When Cs2LiLuCl6 (space group R-3m) is calculated with LDA, the ΔEf is -2.34 eV per atom.
We ran LDA on TiNi2Cu (space group Fm-3m) (remark: doubtful: it includes the strain energy of another functional's geometry) and found that its ΔEf is -0.31 eV per atom.
We ran GGA-PBE on NaLi2F3 (space group P2/m) (remark: doubtful: it includes the strain energy of another functional's geometry) and found that its ΔEf is -2.79 eV per atom.
When PdNi6AuIn4 (space group Pmm2) is calculated with GGA-PBE, the ΔEf is -0.06 eV per atom.
We ran r²SCAN+D4 on TlNa2AgO2 (space group I4mm) and found that its ΔEf is -0.93 eV per atom.
We ran r²SCAN on VWGe4 (space group Pmc21) and found that its ΔEf is -0.02 eV per atom.
We ran GGA-PBE on LaIrSi3 (space group I4mm) and found that its ΔEf is -0.85 eV per atom.
When SnSi3C4 (space group Amm2) is calculated with r²SCAN, the ΔEf is 0.03 eV per atom.
We ran GGA-PBE on LaPd2As2 (space group P4/mmm) and found that its ΔEf is -0.87 eV per atom.
We ran GGA-PBE on LiMgSn (space group P63/mmc) and found that its ΔEf is -0.24 eV per atom.
When InScAl2N4 (space group P-42m) is calculated with PET-OMat-S (machine-learned potential), the ΔEf is -1.05 eV per atom.
We ran GGA-PBEsol on LiAgB2H8 (space group P3m1) and found that its ΔEf is -0.12 eV per atom.
When LaPbP (space group P-6m2) is calculated with GGA-PBEsol, the ΔEf is -0.53 eV per atom.
When Sr2SnTiO6 (space group P4/mmm) is calculated with GGA-PBEsol, the ΔEf is -2.77 eV per atom.
When Bi2RuFeO6 (space group R3) is calculated with vdW-DF-cx (remark: doubtful: it includes the strain energy of another functional's geometry), the ΔEf is -1.23 eV per atom.
We ran LDA on InGaPAs (space group R3m) and found that its ΔEf is -0.28 eV per atom.
We ran GGA-PBEsol on Sr2AlTaO6 (space group C2/m) and found that its ΔEf is -3.20 eV per atom.
When FeNiCl4 (space group Cmmm) is calculated with r²SCAN, the ΔEf is -1.04 eV per atom.
When ordered Mg0.5Zn0.5O (space group P3m1) (ordered P3m1 structure with 17% unlike-atom pairs) is calculated with PBE+D3 (remark: doubtful: it includes the strain energy of another functional's geometry), the ΔEf is -2.19 eV per atom.
When Cu4GeSiO8 (space group P3m1) is calculated with GGA-PBEsol, the ΔEf is -1.17 eV per atom.
We ran GGA-PBEsol on Li2MgTl (space group Fm-3m) and found that its ΔEf is -0.23 eV per atom.
When In3Al2P4Sb (space group Cm) is calculated with LDA (remark: doubtful: it includes the strain energy of another functional's geometry), the ΔEf is -0.27 eV per atom.
When HfSiC2 (space group P63mc) is calculated with SCAN (remark: doubtful: it includes the strain energy of another functional's geometry), the ΔEf is -0.19 eV per atom.
When Zn2Ni3O5 (space group R-3m) (moments aligned ferromagnetically) is calculated with GGA-PBE, the ΔEf is -0.84 eV per atom.
When K2LiFeF6 (space group P-3m1) is calculated with GGA-PBE, the ΔEf is -2.62 eV per atom.
We ran GGA-PBEsol on Ag4Cu5Sn2Sb (space group Cm) and found that its ΔEf is 0.07 eV per atom.
When MgMnTe2 (space group Pmn21) is calculated with GGA-PBE (remark: not the ground state), the ΔEf is -0.48 eV per atom.
When WVO4 (space group Pc) is calculated with r²SCAN (remark: doubtful: it includes the strain energy of another functional's geometry), the ΔEf is -2.36 eV per atom.
When ordered Ge0.75Si0.25 (space group P3m1) is calculated with GGA-PBE, the ΔEf is 0.03 eV per atom.
We ran LDA on ordered InP0.5Sb0.5 (space group P3m1) (remark: doubtful: it includes the strain energy of another functional's geometry) and found that its ΔEf is -0.06 eV per atom.
When SnPbSeTe (space group R3m) is calculated with vdW-DF-cx (remark: doubtful: it includes the strain energy of another functional's geometry), the ΔEf is -0.40 eV per atom.
We ran PET-OMat-S (machine-learned potential) on WS3 (space group P-421m) (remark: doubtful: it includes the strain energy of another functional's geometry) and found that its ΔEf is -0.21 eV per atom.